Computed values

## W [Im-3m], (110) surface, 6.8 Å film
revPBE results
specific surface energy: 3.4 J m-2
experiment: W (Im-3m): mean surface energy 2.9 J/m² (crystal-vapour)

## TiSiC2 [R3m, #160], (11-20) slab, 9.5 Å film
PBEsol results
specific surface energy: 2.1 J m-2

## Mg2Ag [I4/mmm], (001) surface, 20.2 Å film
WC results
remark: doubtful: it includes the strain energy of another functional's geometry
specific surface energy: 0.8 J m-2

## InPb [R-3m, #166], (11-20) slab, 7.0 Å film
PET-MAD-S 1.6 (machine-learned potential) results
specific surface energy: 0.3 J m-2